Simulation summary

- NbVW$_2$ [Fm-3m, No. 225]: PBEsol density of states within about 0.2 eV of the Fermi energy 0.721 states/eV per atom, average Fermi velocity 6.351 10⁵ m/s, shear modulus (VRH average) 77.42 GPa, E$_{VRH}$ 210.8 GPa, C11 399.1 GPa, C12 180.9 GPa
- ScNbO4 [C2/m], +1.6% biaxial strain in the (001) plane: PBEsol mean atomic volume 13.9 A^3/atom
- Ti4ZrS5Se5 [P3m1]: sX-LDA calculated band gap 0.00 eV
- ScSe [P6$_3$mc, No. 186]: MS-PBEl formation energy from the elements -1.19 eV atom⁻¹
- AgCuHgSiS$_4$ [I-4, No. 82]: r²SCAN mean atomic volume 20.7 A^3/atom
- Co$_4$Si [I4/m, No. 87], under uniaxial strain of -0.5% in the [001] direction: HSE06 mean atomic volume 11.4 A^3/atom
- Au2CdSiTe4 [I-42m]: LDA mean atomic volume 29.6 A^3/atom
- La3H3I2ClBr3 [Cm]: PET-OMat-S+D3(BJ) (machine-learned potential) mean atomic volume 26.3 A^3/atom
- AgRhCuSi [F-43m, No. 216], constrained to the IrRhCuSi lattice: r²SCAN+SOC density of states within about 0.2 eV of the Fermi energy 0.405 states/eV per atom, average Fermi velocity 7.928 10⁵ m/s
- L12 Ni$_3$Al, (001) biaxial strain, ε = -0.8%: r²SCAN lowest optical-branch frequency at the BZ center (negative for an imaginary mode) 219.5 cm⁻¹
- Mn$_6$Mo$_2$W [Fmmm, No. 69]: SevenNet-l3i5 (machine-learned potential) bulk modulus K 129 GPa
- CoZn$_2$ [P-3m1, No. 164]: PET-OMat-S (machine-learned potential) lowest optical-branch frequency at the BZ center (negative for an imaginary mode) 85.94 cm⁻¹